At the HSE06 on r²SCAN geometries level, a Ga atom (neighbours O at 1.82, 1.85 and 1.86 Å; nearest metal Ga at 3.04 Å; 1.89 Å from the defect) with the most spin in its sphere at an O vacancy holding one H (charge 0; as H on metal; the missing O was bonded to 2 Ga and 1 Zn; nearest metals Ga at 1.9 Å, Zn at 2.5 Å, Ga at 2.7 Å, Zn at 3.1 Å and Zn at 3.2 Å) in amorphous mixed oxide of indium, gallium and zinc in the atomic proportions 1:1:2 (remark: a learned potential made the glass; this form is never the stable one in HSE06) shows a s-orbital spin population in the atom's PAW sphere of 0.111 electrons, a p component of the local spin magnetization in the PAW sphere of 0.117 electrons and a d component of the site-projected spin magnetisation (PAW sphere) of 0.007 electrons.

At the HSE06 on r²SCAN geometries level, a Ga atom (neighbours O at 1.88, 1.89, 1.95, 1.98 and 2.04 Å; nearest metal Ga at 2.84 Å; 3.56 Å from the defect) at an O vacancy (charge +1; the missing O was bonded to 3 Ga; nearest metals Ga at 1.8 Å, Ga at 1.8 Å, Ga at 1.9 Å, Ga at 3.4 Å and Ga at 3.5 Å) in a-Ga$_{2}$O$_{3}$ (remark: a learned potential made the glass; this form is never the stable one in HSE06) shows a s-orbital spin population in the atom's PAW sphere of 0.002 electrons, a p component of the local spin magnetization in the PAW sphere of 0.002 electrons and a d component of the site-projected spin magnetisation (PAW sphere) of 0.001 electrons.

At the r2SCAN meta-GGA level, a Zn atom (neighbours O at 2.02, 2.05, 2.06 and 2.24 Å; H at 1.76 Å; nearest metal Zn at 2.76 Å; 1.76 Å from the defect) at interstitial H (charge 0; as H on metal; nearest metals Zn at 1.7 Å, Zn at 1.8 Å, Zn at 2.5 Å, Zn at 2.8 Å and Zn at 2.8 Å) in a-InZnO (In:Zn = 1:3) (remark: a learned potential made the glass; the structure isn't a minimum in HSE06; this form is never the stable one in HSE06) shows a s-orbital spin population in the atom's PAW sphere of -0.007 electrons, a p component of the local spin magnetization in the PAW sphere of 0.019 electrons and a d component of the site-projected spin magnetisation (PAW sphere) of 0.046 electrons.

At the r2SCAN meta-GGA level, a Ga atom (neighbours O at 1.88, 1.88, 1.92, 1.93 and 2.14 Å; nearest metal Ga at 2.85 Å; 4.86 Å from the defect) at an O vacancy (charge +1; the missing O was bonded to 3 Ga; nearest metals Ga at 1.6 Å, Ga at 2.3 Å, Ga at 2.5 Å, Ga at 2.9 Å and Ga at 3.3 Å) in a-GaZnO (Ga:Zn = 5:1) (remark: a learned potential made the glass; it may ionize in a larger cell; this form is never the stable one in HSE06) shows a s-orbital spin population in the atom's PAW sphere of 0.004 electrons, a p component of the local spin magnetization in the PAW sphere of 0.001 electrons and a d component of the site-projected spin magnetisation (PAW sphere) of 0.001 electrons.

At the HSE06 on r²SCAN geometries level, a Ga atom (neighbours O at 1.77, 1.80 and 1.88 Å; nearest metal Ga at 2.87 Å; 1.7 Å from the defect) at an O vacancy (charge +1; the missing O was bonded to 3 Ga; nearest metals Ga at 1.7 Å, Ga at 1.9 Å, Ga at 2.2 Å, Ga at 3.4 Å and Ga at 3.5 Å) in amorphous mixed oxide of indium, gallium and zinc in the atomic proportions 1:3:2 (remark: a learned potential made the glass; this form is never the stable one in HSE06) shows a s-orbital spin population in the atom's PAW sphere of 0.022 electrons, a p component of the local spin magnetization in the PAW sphere of 0.051 electrons and a d component of the site-projected spin magnetisation (PAW sphere) of 0.016 electrons.

At the LAK on r²SCAN geometries level, an O atom (neighbours Ga at 1.84 Å (which has 4 O), In at 2.06 Å (5 O), In at 2.15 Å (4 O); 3.1 Å from the defect) at an O vacancy (charge +1; the missing O was bonded to 2 In and 1 Ga; nearest metals In at 2.0 Å, In at 2.2 Å, Ga at 2.8 Å, Zn at 3.8 Å and Zn at 4.0 Å) in InGaZnO$_{4}$ (amorphous, low density, 5.53 g/cm³) (remark: a learned potential made the glass; this form is never the stable one in HSE06) shows a s-orbital spin population in the atom's PAW sphere of 0.008 electrons and a p component of the local spin magnetization in the PAW sphere of 0.069 electrons.

According to LAK on r²SCAN geometries, an O atom (neighbours Ga at 1.91 Å (which has 4 O), In at 2.05 Å (4 O), In at 2.19 Å (5 O); 3.4 Å from the defect) at an O vacancy holding one H (charge 0; as H on metal; the missing O was bonded to 3 In and 1 Ga; nearest metals In at 1.6 Å, Ga at 2.2 Å, In at 2.3 Å, In at 3.3 Å and Ga at 3.6 Å) in a-InGaO (In:Ga = 1:1) (remark: a learned potential made the glass; this form is never the stable one in HSE06) has a s-orbital spin population in the atom's PAW sphere of 0.005 electrons and a p component of the local spin magnetization in the PAW sphere of 0.064 electrons.

At the LAK on r²SCAN geometries level, a Ga atom (neighbours O at 1.86, 1.90 and 1.92 Å; nearest metal Zn at 2.92 Å; 1.91 Å from the defect) with the most spin in its sphere at an O vacancy (charge +1; the missing O was bonded to 1 Ga and 3 Zn; nearest metals Ga at 1.9 Å, Zn at 2.5 Å, Zn at 2.6 Å, Zn at 2.7 Å and Ga at 3.6 Å) in a-GaZnO (Ga:Zn = 1:1) (remark: a learned potential made the glass; this form is never the stable one in HSE06) shows a s-orbital spin population in the atom's PAW sphere of 0.167 electrons, a p component of the local spin magnetization in the PAW sphere of 0.116 electrons and a d component of the site-projected spin magnetisation (PAW sphere) of -0.001 electrons.

According to r2SCAN meta-GGA, an In atom (neighbours O at 2.06, 2.07, 2.23 and 2.26 Å; nearest metal In at 2.89 Å; 2.14 Å from the defect) with the most spin in its sphere at an O vacancy (charge +1; the missing O was bonded to 3 In; nearest metals In at 2.1 Å, In at 2.1 Å, In at 2.5 Å, Zn at 2.9 Å and In at 3.3 Å) in amorphous In-Ga-Zn oxide (In:Ga:Zn = 4:2:3) (remark: a learned potential made the glass; it may ionize in a larger cell; this form is never the stable one in HSE06) has a s-orbital spin population in the atom's PAW sphere of 0.061 electrons, a p component of the local spin magnetization in the PAW sphere of 0.026 electrons and a d component of the site-projected spin magnetisation (PAW sphere) of 0.013 electrons.

At the LAK on r²SCAN geometries level, an O atom (neighbours Ga at 1.89 Å (which has 4 O), Ga at 1.96 Å (5 O), Ga at 2.07 Å (5 O); 2.37 Å from the defect) at an O vacancy (charge +1; the missing O was bonded to 3 Ga; nearest metals Ga at 1.5 Å, Ga at 1.9 Å, Ga at 2.1 Å, Ga at 3.2 Å and Ga at 3.5 Å) in amorphous In-Ga oxide (In:Ga = 1:5) (remark: a learned potential made the glass; this form is never the stable one in HSE06) shows a s-orbital spin population in the atom's PAW sphere of 0.007 electrons and a p component of the local spin magnetization in the PAW sphere of 0.082 electrons.

At the LAK on r²SCAN geometries level, a Zn atom (neighbours O at 1.96, 1.99, 1.99 and 2.06 Å; nearest metal Ga at 2.82 Å; 4.5 Å from the defect) at an O vacancy (charge +1; the missing O was bonded to 1 Ga and 2 Zn; nearest metals Zn at 1.5 Å, Ga at 2.0 Å, Zn at 2.8 Å, Ga at 3.0 Å and Zn at 3.1 Å) in amorphous Ga-Zn oxide (Ga:Zn = 2:1) (remark: a learned potential made the glass; this form is never the stable one in HSE06) shows a s-orbital spin population in the atom's PAW sphere of 0.002 electrons, a p component of the local spin magnetization in the PAW sphere of 0.002 electrons and a d component of the site-projected spin magnetisation (PAW sphere) of 0.001 electrons.

At the LAK on r²SCAN geometries level, a Zn atom (neighbours O at 1.96, 1.99, 2.13 and 2.22 Å; H at 1.86 Å; nearest metal Zn at 2.77 Å; 1.86 Å from the defect) at an O vacancy holding one H (charge 0; as H on metal; the missing O was bonded to 4 Zn; nearest metals Zn at 1.9 Å, Zn at 1.9 Å, Zn at 1.9 Å, Zn at 2.7 Å and Zn at 2.9 Å) in a-GaZnO (Ga:Zn = 1:5) (remark: a learned potential made the glass; it may ionize in a larger cell; this form is never the stable one in HSE06) shows a s-orbital spin population in the atom's PAW sphere of 0.007 electrons, a p component of the local spin magnetization in the PAW sphere of 0.008 electrons and a d component of the site-projected spin magnetisation (PAW sphere) of 0.004 electrons.